r2SCAN shifted to the HSE06 gap gives RbGe<sub>3</sub>TaO<sub>9</sub> [P-6c2, No. 188] a refractive index at 589 nm (E ⊥ c) of 1.72 and a refractive index n<sub>c</sub> at 589 nm of 1.75.

r²SCAN predicts that Au<sub>4</sub>Mn [I4/m, No. 87] has an average partial charge on manganese by Bader partitioning of 1.09 e and an average partial charge on gold by Bader partitioning of -0.27 e.

r2SCAN+U predicts that KNiH<sub>9</sub>C<sub>2</sub>O<sub>10</sub> [P-1, No. 2] has a 24 component of the elastic stiffness tensor in Voigt notation of 22.8 GPa, a 25 component of the elastic stiffness tensor in Voigt notation of 6.8 GPa, a 26 component of the elastic stiffness tensor in Voigt notation of 6.2 GPa, a 34 component of the elastic stiffness tensor in Voigt notation of 18.1 GPa, a 35 component of the elastic stiffness tensor in Voigt notation of 8.7 GPa and a 36 component of the elastic stiffness tensor in Voigt notation of 6.5 GPa.

r²SCAN predicts that BaGaIrO6 [P312] has a magnitude of the spin contribution to the iridium magnetic moment in the presence of SOC of 0.60 μB.